Simulation summary

When cubic Zr₄Fe₇Ge₆ [Im3̄m] (+4.5% biaxial strain parallel to (001)) is calculated with DFT-r2SCAN, the density is 7.324 g/cm³, the mean distance to the nearest neighbour is 2.592 Å, the longest distance from Fe to its first shell of neighbours is 2.591 Å and the strain normal to the (001) plane is -5.174 %. When orthorhombic ordered PtGe₀.₅Sn₀.₅ [Pmma] is calculated with DFT-r2SCAN, the density is 12.80 g/cm³ and the mean distance to the nearest neighbour is 2.678 Å. When monoclinic MnFe₃PtNi [Pm] is calculated with DFT-PBEsol, the density is 11.31 g/cm³, the mean distance to the nearest neighbour is 2.409 Å, the lattice constant a is 4.191 Å, the lattice constant b is 2.722 Å, the lattice constant c is 6.209 Å and the β of the conventional cell is 99.41 °. We ran DFT-PBEsol on monoclinic lanthanum gadolinium oxide (LaGdO₃) [P2/c] and found that its density is 7.682 g/cm³, its mean distance to the nearest neighbour is 2.313 Å, its lattice constant a is 5.923 Å, its lattice constant b is 7.594 Å, its lattice constant c is 6.616 Å and its β of the conventional cell is 90.53 °. When orthorhombic Nb₂WRe₅ [Imm2] is calculated with DFT-r2SCAN, the density is 17.29 g/cm³, the mean distance to the nearest neighbour is 2.687 Å, the lattice constant a is 3.140 Å, the lattice constant b is 4.424 Å, the lattice constant c is 17.98 Å and the mean distance from the Re site to its 8 nearest neighbours is 2.730 Å. When Hf3GeO8 [I-42m] is calculated with DFT-HSE06, the density is 9.439 g/cm³, the mean distance to the nearest neighbour is 1.936 Å, the lattice constant a is 4.984 Å, the lattice constant c is 10.43 Å and the mean distance from the Ge site to its 4 nearest neighbours is 1.772 Å. When monoclinic Ba₂Zn₂PSbO [Cm] is calculated with DFT-HSE06, the density is 5.696 g/cm³, the mean distance to the nearest neighbour is 2.427 Å, the lattice constant a is 12.43 Å, the lattice constant b is 4.195 Å, the lattice constant c is 7.622 Å and the β of the conventional cell is 122.6 °. When hexagonal HfTaSi [P6̄2m] is calculated with DFT-r2SCAN, the density is 12.27 g/cm³, the mean distance to the nearest neighbour is 2.671 Å, the lattice constant a is 7.011 Å, the lattice constant c is 3.695 Å and the mean distance from the Ta site to its 4 nearest neighbours is 2.612 Å. We ran DFT-r2SCAN on tetragonal W₅RuNi₂ [P4̄m2] and found that its density is 16.53 g/cm³, its mean distance to the nearest neighbour is 2.486 Å, its lattice constant a is 4.859 Å, its lattice constant c is 4.840 Å and its mean distance from the Ru site to its 14 nearest neighbours is 2.815 Å. We ran DFT-r2SCAN on monoclinic Li₃AuZn [C2/c] and found that its density is 6.296 g/cm³, its mean distance to the nearest neighbour is 2.677 Å, its lattice constant a is 4.830 Å, its lattice constant b is 13.88 Å, its lattice constant c is 4.833 Å and its β of the conventional cell is 112.7 °. We ran HSE06+D3 on triclinic C₁₀H₆Te₂ [P1̄] (P = 0.5 GPa) and found that its density is 2.803 g/cm³, its mean distance to the nearest neighbour is 1.260 Å and its mean distance from the Te site to its 2 nearest neighbours is 2.072 Å. We ran DFT-r2SCAN on rhombohedral BeMg₃S₂Se₂ [R3m] and found that its density is 2.844 g/cm³, its mean distance to the nearest neighbour is 2.377 Å, its lattice constant a is 3.947 Å, its lattice constant c is 39.46 Å and its mean distance from the Mg site to its 4 nearest neighbours is 2.479 Å. When In4AlSb5 [R-3m] is calculated with DFT-r2SCAN, the density is 6.667 g/cm³, the mean distance to the nearest neighbour is 2.982 Å, the lattice constant a is 4.266 Å, the lattice constant c is 51.93 Å and the mean distance from the Al site to its 6 nearest neighbours is 2.875 Å. When monoclinic Ni₂AgAuSe₈ [C2/m] is calculated with DFT-r2SCAN, the density is 6.894 g/cm³, the mean distance to the nearest neighbour is 2.413 Å, the lattice constant a is 9.677 Å, the lattice constant b is 7.411 Å, the lattice constant c is 8.449 Å and the β of the conventional cell is 123.1 °. When Ag2CuAl [P4/mmm] is calculated with DFT-PBEsol, the density is 8.559 g/cm³, the mean distance to the nearest neighbour is 2.745 Å, the lattice constant a is 3.945 Å, the lattice constant c is 3.817 Å and the mean distance from the Ag site to its 12 nearest neighbours is 2.760 Å. We ran r2SCAN+D3(BJ) on monoclinic C₇H₈S [P2₁] and found that its density is 1.262 g/cm³, its mean distance to the nearest neighbour is 1.137 Å, its lattice constant a is 5.493 Å, its lattice constant b is 4.828 Å, its lattice constant c is 12.40 Å and its β of the conventional cell is 96.42 °. When tetragonal CaMoO₃ [I4/mcm] is calculated with DFT-PBEsol, the density is 5.215 g/cm³, the mean distance to the nearest neighbour is 2.073 Å, the lattice constant a is 5.453 Å, the lattice constant c is 7.882 Å and the mean distance from the Ca site to its 12 nearest neighbours is 2.759 Å. In the lab, CaMoO3 (perovskite type, Pnma) shows a density of 5.171 g/cm³ (X-ray cell volume). We ran DFT-r2SCAN on monoclinic Co₂Cu₃Au₃ [P2/m] and found that its density is 13.34 g/cm³, its mean distance to the nearest neighbour is 2.622 Å, its lattice constant a is 4.485 Å, its lattice constant b is 2.761 Å, its lattice constant c is 9.131 Å and its β of the conventional cell is 97.90 °. We ran DFT-PBEsol on monoclinic SnAg₂SbBi₂ [Cm] and found that its density is 9.037 g/cm³, its mean distance to the nearest neighbour is 2.911 Å, its lattice constant a is 8.312 Å, its lattice constant b is 4.863 Å, its lattice constant c is 8.453 Å and its β of the conventional cell is 109.9 °. We ran DFT-r2SCAN on orthorhombic Al₄NAs₃ [Amm2] and found that its density is 3.757 g/cm³, its mean distance to the nearest neighbour is 2.188 Å, its lattice constant a is 3.782 Å, its lattice constant b is 7.602 Å, its lattice constant c is 10.66 Å and its mean distance from the N site to its 4 nearest neighbours is 2.075 Å. When SnGe5C2 [Pmm2] is calculated with DFT-r2SCAN, the density is 5.779 g/cm³, the mean distance to the nearest neighbour is 2.044 Å, the lattice constant a is 3.700 Å, the lattice constant b is 7.419 Å, the lattice constant c is 5.296 Å and the mean distance from the C site to its 4 nearest neighbours is 2.095 Å. When cubic perovskite TlNiF3 [Pm-3m] (-2% biaxial strain in the (110) plane) is calculated with DFT-HSE06, the density is 7.789 g/cm³, the mean distance to the nearest neighbour is 2.200 Å, the shortest distance from Ni to its first shell of neighbours is 2.018 Å, the longest distance from Ni to its first shell of neighbours is 2.057 Å and the strain normal to the (110) plane is 1.772 %. We ran rev-vdW-DF2 on Zr3VS3Se5 [P3m1] and found that its density is 4.966 g/cm³, its mean distance to the nearest neighbour is 2.614 Å, its lattice constant a is 3.564 Å, its lattice constant c is 24.79 Å and its mean distance from the Zr site to its 6 nearest neighbours is 2.667 Å. We ran DFT-r2SCAN on triclinic BaSrAg₂O₈ [P1] and found that its density is 5.208 g/cm³, its mean distance to the nearest neighbour is 1.848 Å, its lattice constant a is 4.681 Å, its lattice constant b is 6.016 Å, its lattice constant c is 6.594 Å and its mean distance from the Ag site to its 4 nearest neighbours is 2.023 Å.